Simulation summary

At the DFT-PBE level, ordered K0.5Li0.5Te0.25Se0.75 [#156] (external pressure of 0.5 GPa) shows a lattice constant a of 4.853 Å, a lattice constant c of 11.38 Å, a density of 3.268 g/cm³, a mean distance to the nearest neighbour of 2.837 Å and a mean distance from the K site to its 6 nearest neighbours of 3.205 Å.